DFT results

formula	space group	case	theory	remark	result
Sb3 Se8 V1	#166	-	r2SCAN	-	calculated band gap 0.00 eV
Fe1 Mg1 Sc2	#123	-	HSEsol	-	calculated band gap 0.00 eV
C4 Ta1 W1 Zr2	#10	tantalum-site molybdenum (MoTa), 1 in 4	r2SCAN	-	substitution energy 1.58 eV
As2 Ga4 N1 P1	#38	neutral gallium-site vacancy (VGa) (next to 2 N), 32-atom cell, from the pure elements	PBEsol	-	formation energy 1.85 eV
As1 Sc4 Te4	#87	-	PBEsol	-	density of states within about 0.4 eV of the Fermi level 0.372 states/eV per atom; shear modulus (Hill average) 35.48 GPa; Young's modulus (Hill average) 87.49 GPa; elastic constant C11 117.0 GPa; elastic constant C12 23.15 GPa; elastic constant C13 17.43 GPa
Al1 Ni1 Rh2	#225	(110) facet, 10.4 Å film	HISS	-	calculated band gap 0.00 eV
Co2 Ir1 Ta1 V1	#65	-	SCAN+rVV10	-	density of states within about 0.4 eV of the Fermi level 0.844 states/eV per atom
Ge1 Sb4 Se4	#164	germanium-site indium (InGe), 1 in 4	r2SCAN+rVV10	-	substitution energy -0.70 eV
Al1 Cu4 Ni2	#160	-	PBEsol	-	lattice constant a 2.562 Å; lattice constant c 42.30 Å
TaFeRhZn	F-43m	W substituting for Ta, 1 in 8	r2SCAN	-	lattice constant a 6.014 Å; mean distance from the doped site to its 8 nearest neighbours 2.572 Å; change in volume per atom -0.331 %
B2 P1 Ta5	#69	neutral tantalum-site vacancy (VTa) (4-fold site), 32-atom cell, from the pure elements	TM	doubtful: it includes the strain energy of another functional's geometry	formation energy 3.45 eV
Ba5 Ga1	#123	(110) facet, 5.8 Å film	r2SCAN	-	work function 2.30 eV
Au9 Sn1	#12	(010) facet, 8.3 Å film	GAM	-	density of states within about 0.2 eV of the Fermi level 0.316 states/eV per atom
Ni2 Pd1 Pt1 Si2	#99	nickel-site copper (CuNi), 1 in 8	r2SCAN	-	lattice constant a 3.550 Å; lattice constant c 6.037 Å; mean distance from the doped site to its 12 nearest neighbours 2.557 Å; change in volume per atom 0.726 %
Al1 Ni2 Ta1	#225	(110) facet, 12.6 Å film	PBEsol	-	surface energy 2.27 J/m²
Mo2 S8 Ta1 Ti1	#187	molybdenum-site rhenium (ReMo), 1 in 6	rVV10	-	lattice constant a 3.289 Å; lattice constant c 24.43 Å; mean distance from the doped site to its 6 nearest neighbours 2.429 Å; change in volume per atom -0.564 %
La1 Mg5 Y2	#139	neutral boron interstitial defect (B_i), 40-atom cell, from the pure elements	rMS-RPBEl	doubtful: it includes the strain energy of another functional's geometry	formation energy 0.31 eV
Rh1 Y1 Zn1	#189	-	PBEsol	without LO-TO splitting	highest zone-center phonon frequency 197 cm⁻¹
Al5 As1 In1 Sb5	#156	aluminum-site lead (PbAl) (site 1 of 5), 1 in 20	DD-r2SCANH	doubtful	net spin moment of the cell 0.000 μB; largest spin moment on one atom 0.000 μB
Al3 Ni1 Rh2	#123	(110) facet, 8.4 Å film	r2SCAN+SOC	-	density of states within about 0.2 eV of the Fermi level 0.403 states/eV per atom
Cl4 Na2 Sn1	#65	-	LDA	-	bulk modulus 23 GPa
Pt5 Ru3	#123	(110) facet, 5.8 Å film	PBEsol	-	surface energy 2.66 J/m²
Bi2 Cs1 Rb1 S4	#5	-	r2SCAN	doubtful	hole mass (harmonic mean over directions) 5.439 m_e
ordered CaAl0.5Ga3.5	#21	-	MS-PBEl	doubtful: it includes the strain energy of another functional's geometry	energy of mixing from CaAl4 and CaGa4 in the I4/mmm structure -9.352 meV/atom